First-principles data

According to HSE06, F vacancy in KSbF6 [Ia-3] (remark: By its imaginary polar vibration the perfect crystal would distort at 0 K, and these numbers are for the undistorted form) has a (1+/0) thermodynamic transition level above the valence band edge of 4.68 eV, a (1+/0) thermodynamic transition level below the conduction band edge of 3.11 eV, a (0/1-) thermodynamic transition level above the valence band edge of 5.59 eV and a (0/1-) thermodynamic transition level below the conduction band edge of 2.20 eV.

At the r2SCAN level, a Rh5Sr2B4(001) slab [Fmmm] (top layer half a layer of Rh, then Sr) shows a surface formation energy of 1.91 J m⁻².

According to RPA+ on r2SCAN's orbitals, diffusion of the B_C-v_C complex in SiC (4H, q = +1) (remark: this method missed its lab check) has a migration energy within the (0 0 1) plane of 5.23 eV.

According to HSE06 on a learned potential's paths, vacancy-mediated Sc self-diffusion in Sc4C3 [I-43d] (ion charge: 3, path: the easiest) has a migration energy ΔEm of 0.89 eV.

At the r2SCAN with HSE06 band edges level, interstitial As in Mg3As2 [Ia-3] (remark: further charges may be stable) shows an unpaired-spin count for q = +3 of 0.00, an unpaired-spin count for q = +2 of 1, an unpaired-spin count for q = 0 of 1 and an unpaired-spin count for q = -1 of 0.00.

According to HSE06, the Rb self-interstitial in Ag4Rb2S3 [C2/m] has a (1+/0) thermodynamic transition level above the valence band edge of 0.92 eV and a (1+/0) thermodynamic transition level below the conduction band edge of 0.02 eV.

At the r2SCAN with HSE06 band edges level, antisite Sr on the Sn sublattice in SnSr6O8 [Fm-3m] (in the growth limit that most favours this defect) (remark: further charges may be stable) shows a formation energy for EF in the middle of the band gap of 1.73 eV.

According to r2SCAN, a Ca2NBr(10-14) slab [R-3m] (top layer Ca, then NBr, from the bulk band edges) has an electron affinity of 1.14 eV.